Calculated properties

According to LDA, C4NbTa4V (C2/m) (remark: doubtful: it includes the strain energy of another functional's geometry) has a formation energy from the elements of -0.64 eV atom⁻¹. According to PET-OMat-S (machine-learned potential), ordered Si0.5Ge0.5 (Pmma) has a formation energy from the elements of 0.02 eV atom⁻¹. At the PET-MAD-S 1.6 (machine-learned potential) level, ordered Hf0.5Ti0.5 (C2/m) shows a formation energy from the elements of 0.04 eV atom⁻¹. According to GGA-PBEsol, cuprite dicopper oxide has a formation energy from the elements of -0.38 eV atom⁻¹. Experiment gives it a formation enthalpy of -168.6 kJ/mol (cuprite, 298 K). According to rSCAN, Ge2HfO8Sn (P2/m) (remark: doubtful: it includes the strain energy of another functional's geometry) has a formation energy from the elements of -2.34 eV atom⁻¹. According to LDA, As2Se3 (P21/c) (remark: doubtful: it includes the strain energy of another functional's geometry) has a formation energy from the elements of -0.07 eV atom⁻¹. In the lab, As2Se3 (P21/c) shows a formation enthalpy of -102.5 kJ/mol, or -0.2125 eV/atom (monoclinic, 298.15 K). At the LDA level, CoMoPtRuSi8 (P2/m) shows a formation energy from the elements of -0.33 eV atom⁻¹. At the LDA level, Heusler MnNi2Sb (Fm-3m) shows a formation energy from the elements of -0.03 eV atom⁻¹. According to GGA-PBE, Ba2O6SnTi (P4mm) (remark: doubtful: it includes the strain energy of another functional's geometry) has a formation energy from the elements of -2.53 eV atom⁻¹. According to GGA-PBEsol, As2In6P3Sb (P31m) has a formation energy from the elements of -0.15 eV atom⁻¹. According to GGA-PBE, BrCl3Cs3I2Rb3 (Cmm2) (remark: doubtful: it includes the strain energy of another functional's geometry) has a formation energy from the elements of -1.76 eV atom⁻¹. According to GGA-PBE, C3Nb2Ta (I4/mmm) (remark: doubtful: it includes the strain energy of another functional's geometry) has a formation energy from the elements of -0.63 eV atom⁻¹. At the MACE-MPA-0 (machine-learned potential) level, AuPt (R-3m) shows a formation energy from the elements of 0.03 eV atom⁻¹. At the PBE+D3 level, MgZnSe2 (P3m1) (remark: doubtful: it includes the strain energy of another functional's geometry) shows a formation energy from the elements of -0.97 eV atom⁻¹. At the MACE-MPA-0 (machine-learned potential) level, BaO6SnSrZr (I4/mmm) shows a formation energy from the elements of -2.85 eV atom⁻¹. At the GGA-PBE level, SiGeN2O (P21) shows a formation energy from the elements of -1.08 eV atom⁻¹. According to GGA-PBEsol, ordered In0.8Al0.2Sb (Cm) has a formation energy from the elements of -0.08 eV atom⁻¹. At the r²SCAN level, vanadium dioxide(B) (C2/m) (remark: doubtful: it includes the strain energy of another functional's geometry) shows a formation energy from the elements of -2.63 eV atom⁻¹. Experimentally, V2O4 (P21/c) has a formation enthalpy of -344 kcal/mol (298 K). At the rev-vdW-DF2 level, Br4CsI2NaPd (I-4m2) shows a formation energy from the elements of -1.13 eV atom⁻¹. According to PET-OMAD-S (machine-learned potential), AsCaHg (P-62m) has a formation energy from the elements of -0.67 eV atom⁻¹. At the r²SCAN level, Cu3Ni3S5Se (P3m1) shows a formation energy from the elements of -0.26 eV atom⁻¹. According to r²SCAN, AlIn2Sb3 (P3m1) has a formation energy from the elements of -0.23 eV atom⁻¹. At the PET-OMat-S+D3(BJ) (machine-learned potential) level, NiRuSi2 (P2_1) shows a formation energy from the elements of -0.69 eV atom⁻¹. According to GGA-PBEsol, IrRuSnZn (P4mm) has a formation energy from the elements of -0.08 eV atom⁻¹.